First-principles data

When tetragonal Fe4Co (space group I4/mmm, #139) is calculated with r²SCAN, the formation energy is -0.11 eV per atom.
We ran r²SCAN on orthorhombic BaNi2P4 (space group Fddd, #70) and found that its formation energy is -0.73 eV per atom.
When rhombohedral In2Nb4N3 (space group R-3m, #166) is calculated with r²SCAN, the formation energy is -0.84 eV per atom.
When hexagonal Ni3Pt3GeSi2 (space group P-62m, #189) is calculated with r²SCAN, the formation energy is -0.51 eV per atom.
When trigonal K5Pd7Sc5Te19 (space group P3m1, #156) is calculated with PBEsol, the formation energy is -0.82 eV per atom.
We ran r2SCAN+rVV10 on tetragonal Cs3MgI5 (space group I4/mcm, #140) and found that its formation energy is -1.62 eV per atom.
When orthorhombic calcium carbonate (CaCO3) (space group Cmcm, #63) is calculated with r²SCAN, the formation energy is -2.41 eV per atom. Measurements on CaCO3 (calcite, R-3c) find a formation enthalpy of -1206.9 kJ/mol (298 K).
We ran r2SCAN+rVV10 on orthorhombic Bi2SeS2 (space group Pnma, #62) and found that its formation energy is -0.45 eV per atom.
When triclinic Cu2Ga2W3MoO16 (space group P1, #1) is calculated with HSEsol, the formation energy is -1.87 eV per atom.
When MgZnO2 (space group R-3m) is calculated with r²SCAN, the formation energy is -2.27 eV per atom.
When rhombohedral Na2Y5Bi4Se2 (space group R-3m, #166) is calculated with r2SCAN+rVV10, the formation energy is -1.26 eV per atom.
We ran r²SCAN on hexagonal Nb3S4 (space group P6_3/m, #176) and found that its formation energy is -1.30 eV per atom.
When orthorhombic Cs3Rb(SO4)Te (space group Pmc2_1, #26) is calculated with HSE06, the formation energy is -1.69 eV per atom.
When monoclinic Li2Mg2Hf3N6 (space group C2/m, #12) is calculated with r²SCAN, the formation energy is -1.43 eV per atom.
We ran r2SCAN+rVV10 on tetragonal Mg2Hg8SeS9 (space group P-4, #81) and found that its formation energy is -0.48 eV per atom.
When tetragonal La3Al (space group I4/mmm, #139) is calculated with PBEsol, the formation energy is -0.19 eV per atom.
When Mn2Ni3Si (space group P63/mmc) is calculated with r²SCAN, the formation energy is -0.44 eV per atom.
We ran r²SCAN on Mg3AsN (space group P63/mmc) and found that its formation energy is -0.81 eV per atom.
We ran r²SCAN on monoclinic ThB2O5 (space group P2_1/c, #14) and found that its formation energy is -3.17 eV per atom.
We ran r2SCAN+rVV10 on rhombohedral BiTa2S4 (space group R32, #155) and found that its formation energy is -1.03 eV per atom.
We ran r²SCAN on δ-tungsten trioxide and found that its formation energy is -2.31 eV per atom. As measured, WO3 (P-1) has a formation enthalpy of -843 kJ/mol (triclinic).
We ran r²SCAN on tetragonal ZrN2 (space group I4/mcm, #140) and found that its formation energy is -0.95 eV per atom.
When hexagonal ZrTiTe2 (space group P-6m2, #187) is calculated with r2SCAN+rVV10, the formation energy is -0.90 eV per atom.
We ran r²SCAN on tetragonal Mg8TiHg7 (space group P4mm, #99) and found that its formation energy is -0.17 eV per atom.
We ran HSE06 on orthorhombic InGa4Sb5 (space group Imm2, #44) and found that its formation energy is -0.24 eV per atom.
When YHfTaO6 (space group P212121) is calculated with HSE06, the formation energy is -3.45 eV per atom.
We ran r²SCAN on orthorhombic LaHfTaO6 (space group Pmc2_1, #26) and found that its formation energy is -3.61 eV per atom.
When orthorhombic CeB (space group Cmcm, #63) (spin-paired calculation) is calculated with r²SCAN, the formation energy is -0.33 eV per atom.
When LiMgSn2Ta3WO16 (space group P-421m) is calculated with r²SCAN, the formation energy is -2.63 eV per atom.
We ran r²SCAN on tetragonal CuAgAu2 (space group P4/mmm, #123) and found that its formation energy is -0.07 eV per atom.
We ran r²SCAN on tetragonal Ca4YO5 (space group I4/mmm, #139) and found that its formation energy is -3.17 eV per atom.
We ran r2SCAN+rVV10 on orthorhombic bismuth selenide (space group Pnma, #62) and found that its formation energy is -0.43 eV per atom. Experimentally, Bi2Se3 (R-3m) has a formation enthalpy of -139.95 kJ/mol, or -0.2901 eV/atom.